| crystal | symmetry | theory | result |
|---|---|---|---|
| tetragonal PdCoGeSi | P4mm, no. 99 | PBEsol | density of states within about 0.2 eV of the Fermi level 0.591 states/eV per atom; mean Fermi velocity 3.144 10⁵ m/s |
| rhombohedral GeGa₂Te₄ | R3̄m, no. 166 | PBEsol | density of states within about 0.2 eV of the Fermi level 0.524 states/eV per atom |
| orthorhombic intermetallic Co₂NiAl | Pmmm, no. 47 | LDA | density of states within about 0.2 eV of the Fermi level 1.296 states/eV per atom; mean Fermi velocity 1.988 10⁵ m/s; spin polarisation near the Fermi level -60.63 %; largest spin moment on one atom 0.947 μB |
| hexagonal intermetallic BeAl | P6̄m2, no. 187 | LDA | density of states within about 0.2 eV of the Fermi level 0.391 states/eV per atom; mean Fermi velocity 11.29 10⁵ m/s |